First-principles data

Crystal; System; Theory; Remark; E_seg^FS (substitutional site in bulk Cu → most stable site on either fracture surface, negative = bound) [eV]
Rh solute at the Σ5(310)[001] STGB in fcc Cu; one solute atom per 0.81 nm²; DFT-r2SCAN; not checked against measurements; 0.03